First-principles data

Task: estimate the r²SCAN result for RuIn2BiO8 (space group No. 65).
Answer: mean Bader charge (Bi) 2.51 e, mean Bader charge (In) 2.03 e, mean Bader charge (Ru) 2.15 e and mean Bader charge (O) -1.09 e

Q: What does r²SCAN give for Y3LaO6 (space group No. 5)?
A: The mean Bader charge (La) is 2.09 e, the mean Bader charge (Y) is 2.21 e and the mean Bader charge (O) is -1.45 e.

Q: What does r²SCAN give for Nb6Sr7O21 (space group No. 148)?
A: The mean Bader charge (Sr) is 1.64 e, the mean Bader charge (Nb) is 2.71 e and the mean Bader charge (O) is -1.32 e.

Task: estimate the r2SCAN+rVV10 result for TcCsBr6 (space group No. 12).
Answer: mean Bader charge (Cs) 0.86 e, mean Bader charge (Tc) 1.44 e and mean Bader charge (Br) -0.38 e

Q: What does r²SCAN give for In2Rh2Ba (space group No. 129)?
A: The mean Bader charge (Ba) is 1.27 e, the mean Bader charge (Rh) is -0.93 e and the mean Bader charge (In) is 0.29 e.

Q: What does r²SCAN give for In11Ni6Nd5 (space group No. 65)?
A: The mean Bader charge (Nd) is 1.42 e, the mean Bader charge (Ni) is -0.71 e and the mean Bader charge (In) is -0.26 e.

Q: What does r²SCAN give for Zn5Pd6As (space group No. 71)?
A: The mean Bader charge (Pd) is -0.41 e, the mean Bader charge (Zn) is 0.50 e and the mean Bader charge (As) is -0.04 e.

Q: What does r2SCAN+rVV10 give for InMgKCl6 (space group No. 163)?
A: The mean Bader charge (K) is 0.88 e, the mean Bader charge (Mg) is 1.74 e, the mean Bader charge (In) is 1.76 e and the mean Bader charge (Cl) is -0.73 e.